CdAlAsSe (R3m), O atom occupying an As lattice site (O_As) by r2SCAN+rVV10 with HSE06 band edges -> transition level (+/-) above Ev 1.07 eV, transition level (+/-) below Ec 0.94 eV
Ti₂Ru₃As₂ (R3m), Si atom occupying an As lattice site (Si_As), Wyckoff position 3a (0, 0, 0.25) by r2SCAN with HSE06 band edges -> acceptor level (0/-) above Ev 0.00 eV, acceptor level (0/-) below Ec 0.89 eV
Sr2Zn2O2SeS (P3m1), Zn vacancy, site 1c at 2/3 1/3 0.26 by r2SCAN with HSE06 band edges -> transition level (2+/0) above Ev 0.48 eV, transition level (2+/0) below Ec 2.62 eV, double acceptor level (-/2-) above Ev 1.59 eV, double acceptor level (-/2-) below Ec 1.51 eV
CdIn₄P₄Se (R3m), Cd vacancy (V_Cd) by DD-RSH-CAM -> double acceptor level (-/2-) above Ev 0.88 eV, double acceptor level (-/2-) below Ec 0.46 eV